Computed values

1. FeCu<sub>12</sub>In<sub>3</sub> (P4/mmm), lattice parameters set to FePt<sub>12</sub>In<sub>3</sub> values: PBEsol N(E) within ~0.4 eV of E<sub>F</sub> 0.482 states/eV per atom, spin polarization near the Fermi level -30.17 %, highest spin moment of any atom 2.893 μB
2. CoNi<sub>5</sub> (Cmmm): WC N(E) within ~0.2 eV of E<sub>F</sub> 1.335 states/eV per atom, spin polarization near the Fermi level -76.78 %, highest spin moment of any atom 1.805 μB
3. H4Hg2P2BrCl (Pmm2): SCAN+rVV10 (remark: doubtful: it includes the strain energy of another functional's geometry) heat of formation -0.30 eV/atom
4. MgY<sub>3</sub>Ga<sub>2</sub> (P4/mmm): HSE06 elastic stiffness coefficient c<sub>33</sub> 86.81 GPa, elastic stiffness coefficient c<sub>44</sub> 57.40 GPa, Voigt-Reuss-Hill Poisson ratio ν<sub>VRH</sub> 0.229, v<sub>L</sub> (polycrystal) 4.739 km/s, v<sub>t</sub> (polycrystal) 2.810 km/s, elastic-constant Debye temperature T<sub>D</sub> 320.6 K
5. CdBe<sub>4</sub>S<sub>3</sub>Te<sub>2</sub> (Imm2): PET-OMAD-S (machine-learned potential) heat of formation -0.64 eV/atom
6. Mg<sub>8</sub>Te<sub>3</sub>Se<sub>5</sub> (Cm): rVV10 crystal density 3.414 g/cc, mean NN distance 2.627 Å, cell length b 9.030 Å, Mg-site bond distance averaged over the first neighbor shell 2.806 Å
7. Mo<sub>2</sub>Re<sub>2</sub>S<sub>3</sub>Te<sub>5</sub> (P3m1), under an applied pressure of 2 GPa: rVV10 N(E) within ~0.4 eV of E<sub>F</sub> 0.497 states/eV per atom, spin polarization near the Fermi level 2.42 %, highest spin moment of any atom 0.127 μB
8. Sc3CuPt (P2/m): PBEsol heat of formation -0.56 eV/atom